DFT results

Formula; Space group; Case; Method; Result
copper magnesium nickel oxide CuMg8Ni15O24; #8; -; HSE06 hybrid DFT; "calculated density 5.76 g cm⁻³; E_hull (compound itself excluded from the hull) 12 meV atom⁻¹"
Au3TaS4; P-43m; -; HSE06 hybrid DFT; "computed minimum direct band gap 2.10 eV; computed band-gap energy (incl. SOC) 1.17 eV"
rubidium gadolinium scandium oxide Rb5Gd2Sc3O10; #12; -; r²SCAN+rVV10; "calculated density 5.50 g cm⁻³; E_hull (compound itself excluded from the hull) 23 meV atom⁻¹; cohesive energy Ec 5.65 eV per atom"
Ge7O48Ti16W; #16; -; HSE06 hybrid DFT; ΔHf -2.64 eV per atom
barium zinc oxide Ba4ZnO; #63; (310) slab; r2SCAN meta-GGA; E_surf 0.31 J/m²
magnesium rhodium telluride Mg2RhTe3; #194; -; r2SCAN meta-GGA; volume per atom 24.3 Å³/atom
AcB4C2Th; #166; -; r2SCAN meta-GGA; "calculated density 8.28 g cm⁻³; E_hull (compound itself excluded from the hull) 30 meV atom⁻¹; cohesive energy Ec 6.68 eV per atom; electronic density of states at the Fermi level N(EF) 0.24 per eV per atom"
cadmium beryllium telluride CdBe4Te5; #82; H_i center; the study of a defect (r²SCAN, against HSE06's band edges); energy of formation of the defect with the Fermi energy at the gap centre, in the growth limit that favours it 1.64 eV
Ni-Ru-Os-Zn compound Ni24Ru3OsZn4; #38; -; r2SCAN meta-GGA; "G 96 GPa; elastic modulus (E) 249 GPa"
Co2La2O8SrTh; #125; -; HSE06 hybrid DFT; volume per atom 14.2 Å³/atom
WPF5; P-1; -; r2SCAN meta-GGA; ΔHf -2.28 eV per atom
BBe2FO4Sr; #159; -; HSE06 hybrid DFT; "computed minimum direct band gap 8.62 eV; computed band-gap energy (incl. SOC) 8.59 eV"
FeGeSi30(001) surface; #1; NM calculation; r2SCAN meta-GGA; E_surf 1.45 J/m²
lutetium silver tantalum oxide Lu11AgTa4O28; #1; NM calculation; r²SCANh; ΔHf -3.45 eV per atom
lithium silver telluride LiAgTe; #216; -; HSEsol; ΔHf -0.67 eV per atom
Ta3NbNi2; Fmm2; -; r2SCAN meta-GGA; magnetization M 0.00 μ_B/atom
FH2InO2(010) surface; #31; -; HSE06, as a correction to r²SCAN+rVV10; "HSE06 ionization potential 8.18 eV; EA (HSE06, most stable surface) 3.30 eV"
C6Hf5O2Ta2; #164; -; r2SCAN meta-GGA; computed energy band gap 0.00 eV
AsSTa8; #12; -; r2SCAN meta-GGA; volume per atom 17.6 Å³/atom
ScCo2; Fd-3m; (210) surface; r2SCAN meta-GGA; work function 3.76 eV
BGa3N4; #8; -; HSE06 hybrid DFT; computed energy band gap 3.67 eV
Mg9PtAu6; Pm-3m; (110) surface; RPBE; hydrogen adsorption energy calculated with the RPBE functional -0.17 eV
thallium tungsten oxide Tl2WO6; #13; -; r2SCAN meta-GGA; compression modulus 97 GPa
barium bismuth oxide BaBi2O6; #162; -; the study of doping limits (r²SCAN, against HSE06's band edges); n-type doping limit below the conduction band minimum -1.14 eV